DFT results

compound & symmetry & method & remark & result \\
\hline
SnP3O9 & P-6c2 & DFT (r2SCAN) & has imaginary modes & most negative phonon frequency -139 cm^-1 \\
YAg3Sc2S6 & C2/m & DFT (r2SCAN) & has imaginary modes & most negative phonon frequency -28 cm^-1; phonon cut-off frequency ν$_{max}$ 382 cm^-1; maximum ω$_{LO}$(Γ) 382 cm^-1 \\
LaYCrN4 & P21/m & DFT (r2SCAN) & has imaginary modes & most negative phonon frequency -60 cm^-1; phonon cut-off frequency ν$_{max}$ 942 cm^-1; maximum ω$_{LO}$(Γ) 942 cm^-1 \\
orthorhombic MgC$_2$O$_4$·2H$_2$O & - & r²SCAN+rVV10 & has imaginary modes & most negative phonon frequency -70 cm^-1; phonon cut-off frequency ν$_{max}$ 3607 cm^-1; maximum ω$_{LO}$(Γ) 3607 cm^-1 \\
Ba$_3$CaRuO$_6$ (barium calcium ruthenium oxide) & #167 & DFT (r2SCAN) & has imaginary modes & most negative phonon frequency -255 cm^-1; phonon cut-off frequency ν$_{max}$ 580 cm^-1 \\
melilite-type Ca$_2$ZnSi$_2$O$_7$ & - & DFT (r2SCAN) & has imaginary modes & most negative phonon frequency -24 cm^-1; phonon cut-off frequency ν$_{max}$ 1091 cm^-1; maximum ω$_{LO}$(Γ) 1091 cm^-1 \\
paramontroseite vanadium(IV) oxide & #62 & r²SCAN+U & has imaginary modes & most negative phonon frequency -177 cm^-1 \\
IrMoO$_6$ (iridium molybdenum oxide) & #14 & DFT (r2SCAN) & has imaginary modes & most negative phonon frequency -57 cm^-1 \\